formula	space group	system	theory	electronic DOS in a window of about ±0.4 eV centered on the Fermi energy [states/eV per atom]
Al4AgYGe2	R-3m	Cu(Ag) center, 1 in 4	DFT-LDA	0.237
La8P3NS3	R-3m	As(P) center, 1 in 6	r2SCAN+SOC	0.604